Computed values

With rev-vdW-DF2, we obtain for cyclo[C(CHC)CHCHCHCH] adsorbed on Ir(111) a Bader charge on the adsorbate (net) of -0.45 e, a ΔΦ upon adsorption (1 adsorbate per 1.03 nm²) of -1.18 eV and a largest harmonic frequency of the adsorbed species of 3105 cm-1.
Calculations on the Mo$_\text{i}$ defect in baddeleyite-type HfO$_{2}$ (M$_{tot}$ = 1 μ_B at q = +3, M$_{tot}$ = 2 μ_B at q = +2, metastable state at q = +3) with HSE06 yield a (+3/+2) thermodynamic transition level above the valence band edge of 2.59 eV and a (+3/+2) thermodynamic transition level below the conduction band edge of 3.12 eV.
Calculations on gaseous SiCl2(NHtBu) (name: (tert-butylamido)dichlorosilicon) with ωB97M-V//ωB97X-D3(BJ) yield a Si 3p character of the excess-electron orbital in the relaxed anion of 32 %, a Si 3s character of the excess-electron orbital in the relaxed anion of 30 %, a Cl 3p character of the excess-electron orbital in the relaxed anion of 23 %, a N 2p character of the excess-electron orbital in the relaxed anion of 6 % and a root-mean-square radius of the excess electron's orbital at the optimized anion geometry of 2.0 Å.
Calculations on one NH3 molecule in OH-containing amorphous SiO$_{2}$ (OH/Si molar ratio 1/6, cell composition Si$_{36}$O$_{75}$H$_{6}$) (energetically preferred site in one glass model, centered 1.99 Å from the nearest atom of the unperturbed network, closest approach N–H at 1.57 Å) with PBE0-D3(BJ) on r2SCAN+rVV10 geometries (remark: not checked against measurements; the glass is a bond-switching model) yield an energy of solution from the gas phase (negative if energetically favourable) of -0.69 eV.
Calculations on the band of the C-C stretch of CH bonded to two C and Hf (2 modes per cell) at the reacting site after the step Si-H* + HfCp(NMe2)3 → Si-Hf(C5H5)(NMe2)2* + HNMe2 on (2×1)-reconstructed Si(100) surface with each dimer atom capped by a single H (cell area 1.2 nm²) with r2SCAN+rVV10 (remark: the product may have lower forms) yield a mean bond length ⟨r⟩ of the stretching bonds of 1.416 Å, a bond-projected interatomic force constant in Cartesian coordinates of 29.0 eV/Å² and a share of the assigned vibration in the band of 72 %.
With r2SCAN+rVV10, we obtain for a wurtzite-type Al$_{0.67}$Sc$_{0.33}$N(0001) capacitor with N-terminated VN(111) electrodes at zero bias (t = 8 cation layers, ordered zigzag chains of minority cations, VN (B1) strained to film, monodomain, abrupt interfaces, layers numbered along +P) (remark: not checked against measurements; an electrode reconstructed) an average cation charge from Bader analysis in cation layer 1 of 2.23 e, an average cation charge from Bader analysis in cation layer 2 of 2.24 e, an average cation charge from Bader analysis in cation layer 3 of 2.23 e, an average cation charge from Bader analysis in cation layer 4 of 2.23 e, an average cation charge from Bader analysis in cation layer 5 of 2.23 e and an average cation charge from Bader analysis in cation layer 6 of 2.23 e.
With HSE06, we obtain for H$_\text{i}$–H$_\text{i}$ in h-BN (lattice parameters fixed at measured values, defect charge +1, total spin 1/2, approximate point group Cs) (remark: this charge is never the stable one) a total spin population on the B atoms of 0.09 electrons, a total spin population on the H atoms of 0.35 electrons and a total spin population on the N atoms of 0.55 electrons.
With DD-r2SCAN, we obtain for Ti on Mg's site in MgO (Fm-3m) (in its lowest form at each charge) (remark: the supercell may bias an open shell's anisotropy; not checked against measurements) a lowest (most negative or least positive) strain derivative of the formation energy among defect orientations, (001) biaxial tension, charge state +1, Fermi level at the valence band maximum of -58 meV/%, a largest (most positive) strain derivative of the formation energy among defect orientations, (001) biaxial tension, charge state +1, Fermi level at the valence band maximum of -27 meV/%, a minimum ∂E$_{form}$/∂ε over orientations, uniaxial tension along [110] with lateral relaxation, charge state +1, Fermi level at E$_{v}$ of -27 meV/% and a max ∂E$_{form}$/∂ε for [110] uniaxial stress, tension positive, maximum taken over orientations, charge state q = +1, ε$_{F}$ = VBM of -13 meV/%.
Calculations on a pair of neutral Rh and Bi atoms in vacuum (lowest-energy electronic solution found) with scalar-relativistic r2SCAN yield an energy difference ΔE between the second-lowest and lowest electronic configurations found at a separation of 1.2 Å of 0.42 eV, an energy difference ΔE between the second-lowest and lowest electronic configurations found at a separation of 1.3 Å of 0.94 eV, an energy difference ΔE between the second-lowest and lowest electronic configurations found at a separation of 1.4 Å of 0.08 eV, an energy difference ΔE between the second-lowest and lowest electronic configurations found at a separation of 1.5 Å of 0.20 eV, an energy difference ΔE between the second-lowest and lowest electronic configurations found at a separation of 1.6 Å of 0.27 eV and an energy difference ΔE between the second-lowest and lowest electronic configurations found at a separation of 1.8 Å of 0.56 eV.
Calculations on the gas-phase dissociative electron attachment e⁻ + NHF2 → NF2⁻ + H with CCSD(T)//ωB97X-D3(BJ) (remark: not checked against measurements) yield a thermochemical onset at 0 K of 2.04 eV.
Calculations on an isolated pair of neutral Br and Ru atoms (lowest electronic state found, spin-unrestricted) with scalar-relativistic r2SCAN yield a net number of unpaired spins at a separation of 2.2 Å of 3.
Calculations on the aqueous cleavage of the Zn-O bond of Zn(OH)(H2O)2-OGa(OH)2(H2O) (a cluster model of an oxide of In, Ga, Zn or Sn, such as IGZO or ITO) by water (3 further explicit waters, in pure water, hydrolysis) with ωB97M-V/SMD//B3LYP-D4 (remark: this method missed its lab check; includes the metal's uptake of water; the metal may hold too few waters; forms with a further bridge, which can be much lower, were left out) yield an electronic energy of the reactant complex relative to the isolated reactants of -65.4 kJ mol⁻¹, a ΔE‡ for Zn–O cleavage relative to separated reactants of -41.6 kJ mol⁻¹ and an electronic energy ΔE of the product complex referenced to the free reactants of -49.6 kJ mol⁻¹.
With r2SCAN, we obtain for an In atom (bonded to 6 O; 3.56 Å from the defect) at an O vacancy (charge 0; the missing O was bonded to 1 In, 1 Ga and 2 Zn; nearest metals Zn at 1.6 Å, Ga at 1.8 Å, Zn at 1.8 Å, In at 2.9 Å and Zn at 3.4 Å) in a-In–Ga–Zn–O with cation ratio In:Ga:Zn = 2:1:2 (remark: not checked against measurements; a learned potential made the glass; with the core hole its sign may differ) an In 1s XPS binding energy shift (initial-state approximation) referenced to the mean of all In sites in the defect-free film of -0.24 eV and an initial-state In 1s core-level shift (CLS) from the same atom's binding energy in the pristine structure of -0.21 eV.
Calculations on the reaction MoO2Br2* → MoO2Br* + Br* on Mo(110) precovered with 14.3 Zn per nm² (1.12 nm² cell) with rev-vdW-DF2 (remark: this method missed its lab check on clean surfaces' barriers; the barrier may be far too high, as the path may not begin at the reactant's lowest pose; DFT didn't follow the whole path) yield an E$_{TS}$ − E$_{IS}$, with the adsorbed reactant as initial state of 0.50 eV and a transition-state energy relative to the gas-phase reactant of -0.83 eV.
Calculations on H$_\text{i}$–P$_\text{Si}$ in zinc-blende SiGe (F-43m) (an ordered alloy, charge +1, spin 1/2, about C3v symmetry, nucleus: Ge with 4 Si at 2.39 to 2.40 Å, 8.27 Å from the atom with the most spin, mean of 3 alike) with DD-PBE0 on HSE06 geometries (remark: this charge is never the stable one; the isotropic part lacks core polarization) yield an isotropic component of the germanium-73 hyperfine tensor of -6.68 MHz and a ⁷³Ge anisotropic hf coupling A$_{aniso}$ (A∥ = A$_{iso}$ + 2A_aniso) of -0.26 MHz.
With r2SCAN, we obtain for S-for-W substitution at the (211) twin boundary in C11b WSi$_{2}$ (W-site substitution at the loosest site, GB area per solute 0.85 nm²) (remark: not checked against measurements) a solute binding energy relative to a substitutional site in bulk WSi$_{2}$, negative if bound of -1.75 eV.